## α-cristobalite SiO2(101) with a single-silanol density of 4.9 nm⁻², band of the bend of OH bonded to Si (the highest in wavenumber of 3 such; one mode per cell) at the reacting site before the step Zr-O-H* + HfCl4 → Zr-O-HfCl3* + HCl (earlier: ZrCl4 binds at O-H and loses Cl as HCl, then H2O replaces the grafted group's Cl with OH, releasing HCl (three times)), A_cell = 1.6 nm²
DFT (PBEsol) results
remark: not checked against measurements
infrared intensity (per cell, field normal to the surface): 27 km/mol